{"compound": "V_O filled by one H in amorphous In-Ga-O, In:Ga = 1:1", "system": "mean across sites", "method": "DD-PBE0 + transition-state theory with r²SCAN prefactors", "remark": "a learned potential made the glass; not checked against measurements; in r2SCAN it would probably ionise first at some sites", "order of magnitude (log10) of the per-second rate of the lowest-barrier H hop among the metals at 100 °C, charge state +1": -8.0, "order of magnitude (log10) of the per-second rate of the lowest-barrier H hop among the metals at 250 °C, charge state +1": -1.9, "order of magnitude (log10) of the per-second rate of the lowest-barrier H hop among the metals at 400 °C, charge state +1": 0.9}
{"compound": "polar orthorhombic (Pca21) HfO2 with Y on 3.12% of the cation sites, Sc on 3.12% of the cation sites and compensating vacancies on 1.56% of the O sites", "system": "stress-free, one quasi-random Hf30YScO63 cell, uniform polarization reversal through the tetragonal structure", "method": "DFT (PBEsol)", "remark": "the same calculation in r2SCAN+rVV10 missed its lab check; real films switch at far lower fields", "homogeneous-switching coercive field from the path's steepest slope, forward [MV/cm]": 15.0, "intrinsic coercive field from the maximum slope of the switching path, backward [MV/cm]": 14.1}
{"compound": "anatase TiO2 with 1 Ti replaced by Sn in a supercell of 8 formula units", "system": "stress-free, space group P-42m, the ideal anatase cell's axes a ≤ b, single domain at 0 K and fixed strain", "method": "DFT (PBEsol)", "remark": "the same calculation in r2SCAN+rVV10 missed its lab check", "mean static dielectric constant ε0": 49.3, "static dielectric constant ε0 in the a direction": 61.5, "b-axis static dielectric constant": 61.5, "static permittivity parallel to the c axis": 24.9}
{"compound": "Cl substituting for Ni at the metastable form of the coincidence interface of Si-terminated NiSi2(111) with N-terminated TiN(111)", "system": "substituting on the most open Ni site, one solute atom per 0.88 nm², matched at 7:12 surface cells, rotated by 10.9°, TiN strained by -2.8% and -2.8%", "method": "r2SCAN meta-GGA", "remark": "not checked against measurements; an idealized interface, with no sites tried inside the TiN; the clean interface may be only metastable; the solute relaxes over 1 Å off that site", "segregation energy E_seg (zero: solute substituting in bulk NiSi2, negative: bound) [eV]": -4.30}
{"compound": "zinc-blende SiC", "system": "Mo_C center, charge state +2, Mo relaxed off-center", "method": "DFT (PBEsol)", "remark": "from a small supercell, whose images affect the defect strongly", "interatomic distance from Mo to each of its 3 nearest Si among the neighbours of Mo and of its original site [Å]": 2.26, "longitudinal force constant between Mo and each of the 3 nearest Si atoms neighboring it or its starting site [eV/Å²]": 16.9, "interatomic distance from Mo to each of its 3 nearest C among the neighbours of Mo and of its original site [Å]": 2.32, "longitudinal force constant between Mo and each of the 3 nearest C atoms neighboring it or its starting site [eV/Å²]": 5.5, "Mo–Si distance (4th nearest Si among the neighbors of Mo and of its original site) [Å]": 2.72, "radial force constant for the 4th shortest Mo–Si contact (counting Si atoms neighbouring Mo or its unrelaxed site) [eV/Å²]": 3.4}
{"compound": "Ge-I", "system": "Br_Ge center", "method": "r2SCAN meta-GGA", "shortest Br–Ge separation, defect charge +2 [Å]": 2.67, "magnitude of the Br displacement from its lattice site for defect charge +2 [Å]": 0.17, "shortest Br–Ge separation, defect charge 0 [Å]": 2.62, "magnitude of the Br displacement from its lattice site for defect charge 0 [Å]": 0.96, "shortest Br–Ge separation, defect charge -1 [Å]": 2.49, "magnitude of the Br displacement from its lattice site for defect charge -1 [Å]": 1.43}
{"compound": "amorphous indium gallium zinc oxide with an atomic ratio of In:Ga:Zn = 1:3:6", "system": "O atom (neighbours Ga at 1.84 Å (which has 3 O), Ga at 1.85 Å (4 O), Zn at 1.96 Å (4 O); 3.06 Å from the defect) at an O vacancy (charge +1; the missing O was bonded to 2 Ga and 2 Zn; nearest metals Ga at 1.9 Å, Zn at 2.4 Å, Zn at 2.4 Å, Ga at 2.7 Å and Ga at 3.5 Å)", "method": "LAK on r²SCAN geometries", "remark": "a learned potential made the glass; this form is never the stable one in HSE06", "local s spin magnetization inside the PAW sphere [electrons]": 0.005, "atomic p spin population (PAW sphere) [electrons]": 0.071}
{"compound": "Au", "space_group": "Fm-3m", "system": "Ir_Au at the unstable stacking fault along the 1/6[11-2] slip path on (111)", "method": "r2SCAN meta-GGA", "remark": "not checked against measurements", "segregation energy at the site closest to the fault plane (negative = bound) [eV]": 0.117, "E_seg at the most stable site near the fault, negative for binding [eV]": 0.010, "change in fault energy per 1% of sites, estimated for a dilute random solid solution [mJ/m²]": 5.6}
{"compound": "gaseous FeF2(CO)", "system": "name: carbonyldifluoroiron", "method": "ωB97M-V//ωB97X-D3(BJ)", "remark": "not checked against measurements", "ionization energy without geometry relaxation [eV]": 10.22, "adiabatic ionisation potential (AIP) [eV]": 9.98}
{"compound": "Os", "space_group": "P6_3/mmc", "system": "free-standing [2-1-10] nanowire (d = 1.53 nm), 36 atoms in one repeat length", "method": "r2SCAN meta-GGA", "fraction of bulk bonds broken in the ideal cut (bond cutoff 3.21 Å) [%]": 16, "fraction of atoms with CN < CN_bulk in the ideal bulk-truncated structure [%]": 50}
{"compound": "hydroxylated α-Al2O3(0001) (15.3 bridging OH/nm²)", "system": "O atom (in C4H10AlO; bonded to C and Al; accepting an H bond from O) of the adsorbed product of the step O-H* + AlMe2(OiPr) → O-AlMe(OiPr)* + CH4, θ = 0.73 nm⁻²", "method": "r²SCAN ΔSCF on r²SCAN+rVV10 geometries", "remark": "its lab check passed, but had no case like this; the product may have lower forms", "EB(O 1s) (adsorbate-free surface E_vac = 0, calibrated to one experimental line) [eV]": 534.88, "O 1s BE shift from the substrate signal [eV]": 0.64, "initial-state part of BE(O 1s) − BE(substrate O 1s) [eV]": 0.25, "final-state (screening) contribution to the O 1s binding energy shift from the substrate line [eV]": 0.39}
{"compound": "O⁻ formation from gaseous LaOBr by electron-induced ion-pair dissociation, leaving LaBr⁺", "method": "B2GP-PLYP-D3(BJ)//ωB97X-D3(BJ)", "remark": "not checked against measurements", "thermodynamic threshold energy at 0 K [eV]": 11.93}
{"compound": "a-Ga-Zn-O (cation ratio Ga:Zn = 2:1)", "system": "O atom (bonded to 2 Ga at 1.76 to 1.80 Å), quenched, defect-free, sample ID 1", "method": "LAK on r²SCAN geometries", "remark": "such values missed their lab check; a learned potential made the glass", "¹⁷O QCC (C_Q) [MHz]": 4.57}
{"compound": "bare (110) face of tungsten", "system": "ZrCl4 adsorbed on a full inhibitor layer of aniline (bound by aniline → C6H6N* + ½ H2; 2.0 per nm²), less one molecule per cell,, lateral cell area 1.48 nm², under 10 Pa of gas", "method": "transition-state theory on r²SCAN+rVV10", "remark": "not checked against measurements; with estimated vibrations", "log10(θ) at adsorption-desorption equilibrium for the intact molecule, 250 °C, reactions ignored": 0.0}
{"compound": "bare (111) face of copper", "system": "reaction [C4H9S]* + AlMe3 → Me* + [C4H9S]AlMe2 (AlMe3 = trimethylaluminium) at a full inhibitor layer of butanethiol (bound by BuSH → C4H9S* + ½ H2; 6.1 per nm²), less one molecule per cell,, 1.48 nm² surface unit cell", "method": "r²SCAN+rVV10", "transition-state Bader charge of the reacting Cu atom [e]": 0.14, "transition-state Bader charge of the reacting S atom [e]": -0.56, "transition-state Bader charge of the reacting Al atom [e]": 2.26, "transition-state Bader charge of the reacting C atom [e]": -0.38}
{"compound": "amorphous indium gallium zinc oxide with an atomic ratio of In:Ga:Zn = 10:1:1", "system": "In atom (bonded to 5 O; 3.32 Å from the defect) at interstitial H (charge -1; as H on metal; nearest metals In at 1.8 Å, In at 1.8 Å, In at 3.2 Å, In at 3.3 Å and In at 3.5 Å)", "method": "LAK on r²SCAN geometries", "remark": "such values missed their lab check, which had only other elements; a learned potential made the glass; usually not the lowest form at this charge; includes a lasting rearrangement of the glass; the sign means little, as η is near 1", "QCC C_Q for In-115 [MHz]": -157}